Calculated properties

## TaV3Ga2C2 (space group P3m1)
OFR2 results
density of states within about 0.2 eV of the Fermi energy: 0.563 states/eV per atom

## Ba2NiLi (space group R3m)
DFT (r2SCAN) results
density of states within about 0.2 eV of the Fermi energy: 0.994 states/eV per atom
mean Fermi speed: 2.658 10⁵ m/s

## omega-Ti
DFT (r2SCAN) results
density of states within about 0.2 eV of the Fermi energy: 0.841 states/eV per atom
mean Fermi speed: 2.153 10⁵ m/s

## ordered Nb0.25Ta0.75 (space group P4/mmm)
DFT (LDA) results
density of states within about 0.2 eV of the Fermi energy: 1.362 states/eV per atom
mean Fermi speed: 5.263 10⁵ m/s
VRH shear modulus G: 60.89 GPa
VRH Young's modulus: 166.6 GPa
elastic stiffness c11: 288.4 GPa
elastic stiffness c12: 175.5 GPa

## RhGeO4 (space group Cmmm), +1% uniaxial strain along [010]
TPSS results
density of states within about 0.2 eV of the Fermi energy: 0.491 states/eV per atom

## YZn5Sb (space group P4/mmm)
DFT (r2SCAN) results
density of states within about 0.2 eV of the Fermi energy: 0.424 states/eV per atom

## Ta5ZrC3 (space group P3m1)
DFT (r2SCAN) results
density of states within about 0.2 eV of the Fermi energy: 0.397 states/eV per atom

## YbHgSn (space group P6_3mc), +2% biaxial strain in the (0001) plane, other dimensions held
optB86b-vdW results
remark: doubtful
density of states within about 0.2 eV of the Fermi energy: 0.204 states/eV per atom

## BaPtTlSn2 (space group Imm2)
DFT-PBEsol results
density of states within about 0.2 eV of the Fermi energy: 0.430 states/eV per atom
VRH shear modulus G: 23.00 GPa
VRH Young's modulus: 61.53 GPa
Poisson's ratio ν_H in the Hill approximation: 0.338
isotropic aggregate V_P: 3.139 km s⁻¹
polycrystalline shear wave velocity: 1.554 km s⁻¹

## Sc2GaC (space group R3m)
DFT-PBEsol results
density of states within about 0.2 eV of the Fermi energy: 0.571 states/eV per atom
mean Fermi speed: 2.991 10⁵ m/s
VRH shear modulus G: 41.17 GPa
VRH Young's modulus: 107.5 GPa
elastic stiffness c11: 167.8 GPa
elastic stiffness c12: 75.00 GPa

## AgMnO2 (space group C2/m)
TPSS results
remark: not the ground state
density of states within about 0.2 eV of the Fermi energy: 0.054 states/eV per atom
spin polarization near the Fermi level: 67.36 %
maximum local spin moment: 3.602 μ_B

## TiRu5Si4 (space group P4/mmm)
BEEF-vdW results
density of states within about 0.2 eV of the Fermi energy: 0.288 states/eV per atom